{"formula": "TlGaSSe", "sg": "C2/m, monoclinic", "case": "uniaxially strained by -1.5% along [100]", "xc": "r²SCAN+rVV10", "length of lattice vector a [Å]": 10.57, "unit cell dimension b [Å]": 3.905, "unit-cell edge length c [Å]": 10.16, "D_calc [g/cm3]": 6.443, "average distance from each atom to its closest neighbor [Å]": 2.517, "minimum first-shell coordination distance d_min of Se [Å]": 2.650}